First-principles data

- K8Ni2Mo3O16 [P-1]: r2SCAN+U (remark: the magnetic order is undecided) net spin moment 0.00 Bohr magnetons per atom
- monoclinic Ni<sub>3</sub>ZnMg<sub>2</sub>O<sub>6</sub> [P2/m]: r2SCAN meta-GGA density 5.81 g/cc, decomposition energy ΔE<sub>d</sub> (compound minus competing phases) 19 meV atom⁻¹, E<sub>coh</sub> 4.83 eV/atom
- LiBaVO4 [P63]: r2SCAN meta-GGA calculated band gap E<sub>g</sub> 4.32 eV
- hexagonal LuCsO<sub>2</sub> [P6<sub>3</sub>/mmc]: DD-r2SCANH with spin-orbit coupling DD-r²SCANH E<sub>g</sub>(min. direct) − E<sub>g</sub>(fundamental) 0.40 eV
- rhombohedral Pb<sub>3</sub>Rh<sub>3</sub>Ba [R-3m]: r2SCAN meta-GGA mean atomic volume 24.2 A^3/atom
- CsCl-type ScSb: r2SCAN meta-GGA density 5.84 g/cc, decomposition energy ΔE<sub>d</sub> (compound minus competing phases) 452 meV atom⁻¹, E<sub>coh</sub> 3.95 eV/atom, density of states at the Fermi level 0.78 per eV per atom; vs measured: ScSb (Fm-3m): cohesive energy = 774 kJ/mol (heats of formation)
- rhombohedral Ni<sub>3</sub>Th<sub>2</sub>S<sub>2</sub> [R-3m]: r2SCAN meta-GGA density 8.11 g/cc, decomposition energy ΔE<sub>d</sub> (compound minus competing phases) 252 meV atom⁻¹, E<sub>coh</sub> 5.54 eV/atom, density of states at the Fermi level 0.23 per eV per atom
- cubic CuSb<sub>2</sub> [Pa-3]: r2SCAN meta-GGA mean atomic volume 22.3 A^3/atom
- FeCoAs [Pnma]: DFT (PBE) mean atomic volume 12.3 A^3/atom
- orthorhombic Al<sub>2</sub>BaSe<sub>4</sub> [Ama2]: r2SCAN+rVV10 mean atomic volume 28.6 A^3/atom
- Re2O7 [C2/m]: r2SCAN+rVV10 bulk modulus 35 GPa
- rhombohedral In<sub>2</sub>V<sub>3</sub>Se<sub>2</sub> [R-3m]: a learned potential, on a structure that the potential relaxed and DFT didn't mean atomic volume of the structure optimised with a machine-learned potential and not with DFT 19.00 A^3/atom, MLIP formation energy (MLIP-relaxed structure, no DFT relaxation) -0.331 eV/atom, energy relative to competing phases from a machine-learning potential, on a geometry optimized with the potential but not with DFT 165 meV atom⁻¹
- LiNd2RuO6 [P21/c]: r2SCAN meta-GGA mean atomic volume 12.0 A^3/atom
- tetragonal BiSrCs [P4/nmm]: r2SCAN+rVV10 density 4.84 g/cc, decomposition energy ΔE<sub>d</sub> (compound minus competing phases) -49 meV atom⁻¹, E<sub>coh</sub> 2.66 eV/atom
- trigonal NiBr<sub>4</sub> [P-3m1]: r2SCAN+rVV10 calculated band gap E<sub>g</sub> 0.17 eV
- orthorhombic Th<sub>2</sub>O<sub>3</sub>F<sub>2</sub> [Cmmm]: r2SCAN meta-GGA mean atomic volume 15.4 A^3/atom